Task: estimate the HSE result for an O vacancy holding one H in amorphous InGaZnO4 (remark: a learned potential made the glass; not checked against measurements; in r2SCAN it would probably ionise first at some sites).
Answer: SD over sites of the lowest one-hop barrier from H on a metal to a hydroxyl, charge state +1 0.27 eV and site-to-site standard deviation of the lowest H hopping barrier, metal-to-metal hops, q = +1 0.65 eV